Calculated properties

| formula | space group | case | functional | remark | result |
|---|---|---|---|---|---|
| beta-BiI | - | +3% (001) biaxial strain | PET-MAD-S 1.6+D3(BJ) (machine-learned potential) | - | strain energy Es 6.571 meV per atom; mean biaxial stress (tension positive) 0.817 GPa |
| ordered Mg0.5Zn0.5O | I4_1/amd | ε_[100] = -0.5%, uniaxial | PBEsol+D3 | - | strain energy Es 0.091 meV per atom; axial stress under uniaxial loading (tensile positive) -1.462 GPa |
| CrO3 | Ama2 | -0.8% (010) biaxial strain | PBE+D3(BJ) | - | strain energy Es 0.491 meV per atom; mean biaxial stress (tension positive) -0.473 GPa |
| ordered In0.5Ga0.5As0.5Sb0.5 | Pmm2 | (100) biaxial strain, ε∥ = +1.6%, ε⊥ = 0 | PET-OMat-S (machine-learned potential) | - | strain energy Es 5.049 meV per atom; mean biaxial stress (tension positive) 1.635 GPa |
| trigonal Te | P3_221 | ε_[1-100] = +1.6%, uniaxial | PBEsol+D3 | - | strain energy Es 0.729 meV per atom; axial stress under uniaxial loading (tensile positive) 0.590 GPa |
| LiPrTl2 | R-3m | -2.4% biaxial strain in the (10-10) plane | MACE-MPA-0 (machine-learned potential) | - | strain energy Es 4.646 meV per atom; mean biaxial stress (tension positive) -1.058 GPa |
| ordered AlP0.5As0.5 | R3m | ε_[0001] = -0.5%, uniaxial | GFN1-xTB (tight binding) | - | strain energy Es 0.187 meV per atom; axial stress under uniaxial loading (tensile positive) -0.558 GPa |
| VMoN2 | P-6m2 | -1% (0001) biaxial strain | MACE-MPA-0 (machine-learned potential) | - | strain energy Es 3.588 meV per atom; mean biaxial stress (tension positive) -6.155 GPa |
| Sn2GeSi | P-4m2 | -1% biaxial strain in the (001) plane | GFN1-xTB (tight binding) | - | strain energy Es 1.239 meV per atom; mean biaxial stress (tension positive) -0.708 GPa |
| Cs2Ge2Br3I3 | Cm | -1.2% biaxial strain in the (001) plane | PBEsol | doubtful | strain energy Es 1.480 meV per atom |
| Mg2AsBr | R-3m | -1% (10-10) biaxial strain | LDA | - | strain energy Es 1.566 meV per atom; mean biaxial stress (tension positive) -1.150 GPa |
| KSrCO3F | P-6m2 | +1.5% uniaxial strain along [0001] | PBEsol | - | strain energy Es 0.873 meV per atom; axial stress under uniaxial loading (tensile positive) 1.406 GPa |
| Ge2Si | I-4m2 | +2% (110) biaxial strain | rev-vdW-DF2 | - | strain energy Es 7.194 meV per atom; mean biaxial stress (tension positive) 2.466 GPa |
| P-Cu2WS4 | - | +3% (001) biaxial strain | PBE+D3(BJ) | - | strain energy Es 14.01 meV per atom; mean biaxial stress (tension positive) 3.393 GPa |
| ordered Cd0.8Zn0.2Se0.2S0.8 | Cm | ε_[010] = +1.2%, uniaxial | BLYP | - | strain energy Es 0.590 meV per atom; axial stress under uniaxial loading (tensile positive) 0.614 GPa |
| ordered Hf0.8Zr0.2C | R-3m | +1% (0001) biaxial strain | PET-OMat-S (machine-learned potential) | - | strain energy Es 3.716 meV per atom; mean biaxial stress (tension positive) 4.705 GPa |
| MgZnSn2O6 | R3 | +3% biaxial strain in the (11-20) plane, other dimensions held | rigid-ion Morse (force field) | - | strain energy Es 19.15 meV per atom; mean biaxial stress (tension positive) 8.157 GPa |
| AuCuSn2 | P3m1 | +2% uniaxial strain along [0001], other dimensions held | PBEsol | doubtful | strain energy Es 4.169 meV per atom; axial stress under uniaxial loading (tensile positive) 3.401 GPa |
| HgS | P6_3mc | -1.5% (10-10) biaxial strain | PBEsol | - | strain energy Es 2.642 meV per atom; mean biaxial stress (tension positive) -1.085 GPa |
| Ba2YTaO6 | Fm-3m | -1% uniaxial strain along [110] | PBE | - | strain energy Es 0.968 meV per atom; axial stress under uniaxial loading (tensile positive) -1.883 GPa |
| C | Fd-3m | +3.6% (001) biaxial strain | vdW-DF-cx | - | strain energy Es 47.77 meV per atom; mean biaxial stress (tension positive) 36.24 GPa |
| moganite (SiO2) | - | ε_[001] = +1%, uniaxial | r2SCAN | - | strain energy Es 0.060 meV per atom; axial stress under uniaxial loading (tensile positive) 0.596 GPa |
| 3R-WS2 | R3m | (10-10) biaxial strain, ε∥ = +2%, ε⊥ = 0 | PBE+D3(BJ) | - | strain energy Es 6.873 meV per atom; mean biaxial stress (tension positive) 2.990 GPa |
| ordered CdSe0.5S0.5 | P-4m2 | (001) biaxial strain, ε∥ = +1.5%, ε⊥ = 0 | PBE | - | strain energy Es 3.542 meV per atom; mean biaxial stress (tension positive) 1.482 GPa |